lead bismuth telluride (PbBi2Te4), two-dimensional (2D) nanosheet, two monolayers in the same orientation, tellurium above bismuth by LDA → ionization energy 5.35 eV
WSSe, two-dimensional (2D) nanosheet, bilayer, parallel stacking, S above a hollow site by vdW-DF-cx (remark: doubtful) → ionization energy 4.47 eV
indium gallium telluride (InGaTe2), two-dimensional (2D) nanosheet, 180°-twisted bilayer with Te in the hollow position by HSE06@PBE (remark: doubtful) → ionization energy 5.03 eV
MoSeTe, two-dimensional (2D) nanosheet, bilayer, one layer rotated by 180°, Se directly above Te by LDA (remark: doubtful) → ionization energy 4.39 eV